Within HSE06 hybrid DFT, Ce_{Hf} in HfZrO₄ (hafnium zirconium oxide) in Cmmm, #65 (remark: a charge may not be stable; a further charge may be stable; not checked against measurements) is found to have a most positive stable charge state of 0.00 e.
Within r2SCAN with HSE06 band edges, Ag_{Ba} in tetragonal TiBaO₃ (remark: the perfect host is probably unstable at 0 K; a further charge may be stable; this method missed its lab check) is found to have a most positive stable charge state of 1 e and a minimum stable charge state of -1 e.
Si_{Se} in MgZn₃Se₄ (magnesium zinc selenide) in P-43m, #215 (alloy with ordered site occupancies) was studied in DD-RSH-CAM (remark: a further charge may be stable), where its most positive stable charge state equals 4 e and its minimum stable charge state equals -2 e.
Ptᵢ in Ge₄SeS₃ in P-1, #2 (alloy with ordered site occupancies) was studied in r2SCAN+rVV10 with HSE06 band edges (remark: a lower state may be missing; a further charge may be stable; a charge may not be stable), where its most positive stable charge state equals 2 e and its minimum stable charge state equals 0.00 e.
Mo_{Al} in luzonite AlGa₃As₄ (alloy with ordered site occupancies) was studied in r2SCAN with HSE06 band edges (remark: a further charge may be stable), where its most positive stable charge state equals 1 e and its minimum stable charge state equals -1 e.
Within HSE06 hybrid DFT, interstitial O in Zn4SeS3 in P-43m (an ordered alloy) (remark: a lower state may be missing; a charge may not be stable; this method missed its lab check) is found to have a most positive stable charge state of 2 e.
Interstitial Ru in Al8SbAs7 in F-43m (an ordered alloy) was studied in r2SCAN with HSE06 band edges (remark: a lower state may be missing), where its most positive stable charge state equals 2 e and its minimum stable charge state equals 0.00 e.
Pt_{Zn} in ZnSe (zinc selenide) was studied in r2SCAN with HSE06 band edges, where its most positive stable charge state equals 1 e.
Pd_{Cd} in CdTe (cadmium telluride) was studied in HSE06 hybrid DFT, where its most positive stable charge state equals 1 e.
Within DD-RSH-CAM, Ce_{Zn} in MgZnO₂ (magnesium zinc oxide) in Pmc2₁, #26 (alloy with ordered site occupancies) (remark: a further charge may be stable; not checked against measurements) is found to have a most positive stable charge state of 2 e and a minimum stable charge state of 0.00 e.
Cu_{Pb} in galena (PbS) was studied in HSE06 hybrid DFT (remark: this method missed its lab check), where its most positive stable charge state equals 0.00 e and its minimum stable charge state equals -1 e.
Pd_{Ge} in tetragonal GeO₂ was studied in r2SCAN with HSE06 band edges, where its most positive stable charge state equals 0.00 e and its minimum stable charge state equals -1 e.
Within DD-RSH-CAM, Y_{Sn} in Zn₂SnO₄ (zinc tin oxide) in P4₁22, #91 (remark: a further charge may be stable; this method missed its lab check) is found to have a most positive stable charge state of 1 e and a minimum stable charge state of -1 e.
Within r2SCAN+rVV10 with HSE06 band edges, interstitial Al in Mg3CdTe4 in P-43m (an ordered alloy) (remark: a lower state may be missing) is found to have a most positive stable charge state of 3 e and a minimum stable charge state of -1 e.
Er_{Sb} in stibnite Sb₂S₃ in Pnma, #62 (Wyckoff 4c, CN = 5 (S), d_avg = 2.70 Å) was studied in DD-RSH-CAM (remark: a lower state may be missing; a further charge may be stable), where its most positive stable charge state equals 2 e and its minimum stable charge state equals -2 e.
Within HSE06 hybrid DFT, a substitutional bromine impurity at the arsenic site in In3AlAs4 in P-43m (alloy with ordered site occupancies) is found to have a most positive stable charge state of 2 e and a minimum stable charge state of 0.00 e.
Mnᵢ in Ga₇AlAs₈ (gallium aluminum arsenide) in F-43m, #216 (alloy with ordered site occupancies) was studied in HSE06 hybrid DFT (remark: a lower state may be missing; a further charge may be stable; this method missed its lab check), where its most positive stable charge state equals 2 e and its minimum stable charge state equals 0.00 e.
Within HSE06 hybrid DFT, Nᵢ in zinc-blende ZnS in F-43m, #216 (remark: a lower state may be missing; this method missed its lab check) is found to have a most positive stable charge state of 1 e and a minimum stable charge state of -1 e.
Ba_{Hf} in 1T-HfS₂ in P-3m1, #164 was studied in HSE06 hybrid DFT, where its most positive stable charge state equals 2 e.
Ti_{Al} in Al₂SbAs in P-4m2, #115 (alloy with ordered site occupancies) was studied in DD-RSH-CAM (remark: a charge may not be stable; this method missed its lab check), where its most positive stable charge state equals 1 e.
Within DD-RSH-CAM, Coᵢ in InAl₃As₄ (indium aluminum arsenide) in P-43m, #215 (alloy with ordered site occupancies) (remark: a lower state may be missing; a further charge may be stable; this method missed its lab check) is found to have a most positive stable charge state of 2 e and a minimum stable charge state of 0.00 e.
Within dielectric-dependent range-separated hybrid r2SCAN, substitutional defect Pb_W in an unsupported 2H-WSe₂ sheet one monolayer thick is found to have a maximum stable charge state of 1 e and a lowest stable charge state of -2 e.
Within HSE06 hybrid DFT, Br_{O} in rhombohedral YOF (remark: the carriers may be the host's own; a further charge may be stable; this method missed its lab check) is found to have a most positive stable charge state of 1 e.
Within DD-RSH-CAM, interstitial Ar in FeSi-type RuSi in P213 (remark: a lower state may be missing; the carriers may be the host's own; a charge may not be stable; a further charge may be stable; this method missed its lab check) is found to have a most positive stable charge state of 2 e.